{"formula": "CrN (chromium nitride)", "sg": "No. 139", "case": "+2% biaxial strain in the (110) plane", "xc": "PBEsol", "electronic density of states near the Fermi level (within about 0.4 eV) [states/eV per atom]": 0.795, "maximum spin magnetic moment on a single atom [μ_B]": 2.157, "elastic strain energy [meV atom⁻¹]": 11.96, "mean in-plane stress σ_∥ (positive = tensile) [GPa]": 11.74, "lab value": "unstrained CrN (NaCl type): ordered moment 2.4 μB (for Cr, low temperature, neutron diffraction)"}